Computed values

[r²SCAN+rVV10] orthorhombic Sb2Se3 (Pnma), interstitial Ar (remark: this charge state isn't settled): net atomic charge of Ar from Bader analysis, defect charge state -2 = -0.08 e